Calculated properties

- attack by H₂O₂, with retention of its O–O bond, that ruptures the Ge–O bond of a Ge(OGeH₃)₂(OH)-OGeH₃ cluster representing GeO₂ in aqueous medium, 3 added explicit waters, c(etchant) = 1 mol/L, along the associative path: r2SCAN-D4/SMD//B3LYP-D4 (remark: this method missed its lab check) Gibbs free energy of activation ΔG‡ at 25 °C for the greatest climb from the reactants or any previously reached minimum 43.8 kJ/mol, log10 of the reaction rate per bond in 1/s from the Eyring equation at 25 °C with 1 M etchant 5.1
- H diffusing along the (101̄2)[12̄10] STGB of hcp Ru: DFT-PBEsol (remark: the same calculation in r2SCAN missed its lab check) segregation energy from the energetically most favorable site in bulk ruthenium (negative if exothermic) -0.11 eV
- β-Si3N4(0001) with 6.0 NH2 and 6.0 NH per nm², band of the symmetric N-H stretch of weakly hydrogen-bonded NH2 bonded to Si (one mode per cell) at the reacting site after the step N-H* + Hf(NMe2)4 → N-Hf(NMe2)3* + HNMe2, 1.5 nm² cell: r2SCAN+rVV10 (remark: such values missed their lab check in r2SCAN+rVV10; the product may have lower forms; rough for a hydrogen-bonded group) anharmonic frequency (Morse estimate) 3342 cm^-1
- W diffusion along the Σ3(111)[11̄0] symmetric tilt GB in bcc Mo: RPBE (remark: the same calculation in r2SCAN missed its lab check) segregation energy from the energetically most favorable site in bulk molybdenum (negative if exothermic) 0.00 eV